DFT results

Crystal, Space group, Functional, Result
CdGeN2, I-42d, r2SCAN meta-GGA, occupation n_4d per Cd atom 10; normalized first moment of the occupied Cd 4d projected density of states about the VBM -7.24 eV; occupation n_4s per Ge atom 1.0; normalized first moment of the occupied Ge 4s projected density of states about the VBM -10.75 eV; occupation n_4p per Ge atom 1.3; normalized first moment of the occupied Ge 4p projected density of states about the VBM -4.32 eV
Li2MnGe3O8, R-3m, r2SCAN+U, average QTAIM atomic volume of Li 3.3 Å³; average QTAIM atomic volume of Mn 10.2 Å³; average QTAIM atomic volume of Ge 6.2 Å³; average QTAIM atomic volume of O 13.7 Å³
RbGaH2, Pnma, r2SCAN meta-GGA, EFG V_zz (Rb) 2.91 ×10²¹ V/m²; quadrupole asymmetry parameter for rubidium 0.18; size of the Rb NMR quadrupolar coupling C_Q 9.41 MHz; highest nuclear quadrupole resonance frequency of rubidium 4.73 MHz; EFG V_zz (Ga) 5.59 ×10²¹ V/m²; quadrupole asymmetry parameter for gallium 0.55
FePd12Cu6, R-3, r2SCAN meta-GGA, EFG V_zz (Fe) -0.18 ×10²¹ V/m²; quadrupole asymmetry parameter for iron 0.00; EFG V_zz (Cu) 0.57 ×10²¹ V/m²; quadrupole asymmetry parameter for copper 0.80; size of the Cu NMR quadrupolar coupling C_Q 3.04 MHz; highest nuclear quadrupole resonance frequency of copper 1.68 MHz
WFeSi, F-43m, r2SCAN meta-GGA, occupation n_5d per W atom 4.9; normalized first moment of the occupied W 5d projected density of states about the VBM -2.65 eV; occupation n_3d per Fe atom 7.0; normalized first moment of the occupied Fe 3d projected density of states about the VBM -1.92 eV; occupation n_3p per Si atom 3.0; normalized first moment of the occupied Si 3p projected density of states about the VBM -3.50 eV
K2SrCu2Cl6, C2/m, r2SCAN+rVV10 shifted to the HSE06 gap, photon energy at which the direct absorption coefficient reaches 1 μm⁻¹ 4.38 eV; calculated E_onset − E_g 0.32 eV; photon energy at which the direct absorption coefficient reaches 10 μm⁻¹ 4.99 eV; α at 589 nm (direct transitions only) 0.00 per μm; theoretical maximum power conversion efficiency of a 0.5 μm thick solar cell from direct absorption 0.0 %
HgCdSe2, R3m, r2SCAN+rVV10, reflectance (λ = 450 nm) 30 %; reflectance (λ = 550 nm) 26 %; reflectance (λ = 633 nm) 26 %; reflectance (λ = 650 nm) 26 %
ScPd8Bi2, Immm, r2SCAN meta-GGA, average imaginary part of the interband relative permittivity (800–2500 nm) 39